Computed values

Compound; System; Method; Remark; Result
amorphous InGaZnO4 of low density (5.24 g/cm³); "O atom (neighbours Ga at 1.86 Å (which has 3 O), In at 2.12 Å (5 O), In at 2.19 Å (5 O); 3.13 Å from the defect) at an O vacancy (charge 0; the missing O was bonded to 1 In, 1 Ga and 2 Zn; nearest metals Ga at 1.5 Å, In at 1.9 Å, Zn at 2.4 Å, Zn at 2.5 Å and Zn at 3.6 Å)"; LAK ΔSCF on r²SCAN geometries; "not checked against measurements; a learned potential made the glass"; O 1s chemical shift in binding energy, referenced to the average of all O sites in the defect-free film 0.11 eV
low quartz (SiO2); silver at an interstitial site, total spin moment of 1 μB in the 0 charge state and 0 μB in the -1 charge state, with a metastable structure in the -1 charge state; r²SCAN; "one charge is never the lowest (negative U); this method missed its lab check"; "(0/-) thermodynamic transition level above the valence band edge 5.01 eV; (0/-) thermodynamic transition level below the conduction band edge 1.60 eV"